Computed values

* LiAg₂VS₃Se (Cm): r²SCAN bulk modulus K 19 GPa